Computed values

initially bare Cu(100), after adsorbing 1.0 O per nm², 1.01 nm² cell
functional: r²SCAN+rVV10
remark: from a provisional projection
mean O-Cu ICOHP (added O bonded to 4 Cu): -1.77 eV
mean O-Cu bond order ICOBI (added O bonded to 4 Cu): 0.21